Calculations on an O atom (bonded to 2 In and 2 Zn at 2.01 to 2.57 Å) in low-density a-InGaZnO4 (ρ = 4.75 g/cm³) (no defects, quench #7) with r²SCAN (remark: such values missed their lab check; a learned potential made the glass) yield a ¹⁷O C_Q of -3.08 MHz and a quadrupolar asymmetry parameter η_Q of 0.76.
With HSE06-D3(BJ)//r2SCAN+rVV10, we obtain for the reaction SiH3* + H* → SiH2* + H2(g) (elimination from an adsorbed fragment; the group's H leaves with the other site's H) at two neighbouring top atoms (C-SiH3 and C-H) on otherwise H-passivated 4H-SiC (000-1) surface (calculated in a cell of 0.98 square nanometers) (remark: its k-points omit Γ, so the gap may be too wide) a theoretical thin-slab band gap with surface states for the starting surface of 3.81 eV, a pre-reaction HOMO level of the slab relative to E_vac of -4.96 eV, a slab LUMO energy relative to vacuum before the reaction step of -1.14 eV, a theoretical band gap of the thin slab at the transition state (surface states included) of 3.07 eV, a theoretical band gap of the thin slab after the reaction step (surface states included, any gas-phase product removed) of 3.79 eV and a vacuum-aligned highest occupied eigenvalue of the slab in the final state without any gas-phase product of -4.93 eV.
Calculations on the reaction HfCp(NMe2)3 → Hf(C5H5)(NMe2)2* + NMe2* (HfCp(NMe2)3 = (cyclopentadienyl)tris(dimethylamido)hafnium) at a full inhibitor layer of hexafluoroacetylacetone (enol) (bound by Hhfac → C5HO2F6* + ½ H2; 2.5 per nm²) on bare ruthenium(0001) (1.57 nm² surface unit cell, gas-phase pressure of 10 Pa) with transition-state theory on optB88-vdW//r2SCAN+rVV10 (remark: not checked against measurements; from a constrained structure, not a true saddle; the final products' energy is unknown; the inhibitors move aside, over an unknown barrier; with estimated vibrations) yield a log10 of the net turnover frequency in s⁻¹ at 150 °C, neglecting competing reactions of -26.7, a log10 of the net turnover frequency in s⁻¹ at 250 °C, neglecting competing reactions of -23.0 and a log10 of the net turnover frequency in s⁻¹ at 350 °C, neglecting competing reactions of -20.4.
Calculations on tetragonal Sr-Au-Sn compound SrAu2Sn2 in P4/nmm (r2SCAN-optimized geometry) with PBEsol + Boltzmann transport with a constant relaxation time (remark: the same calculation in r2SCAN missed its lab check on Hall coefficients for a constant mean free path) yield an initial slope dρ_H/dB of the ordinary Hall resistivity for B ∥ a at 295 K (negative if electron-like) of 5.90 ×10⁻¹⁰ m³/C, a low-field ordinary Hall coefficient R_H at 295 K for B ∥ c of -1.55 ×10⁻¹⁰ m³/C and a low-field ordinary Hall constant at 295 K, averaged over field directions (positive if hole-like) of 3.42 ×10⁻¹⁰ m³/C.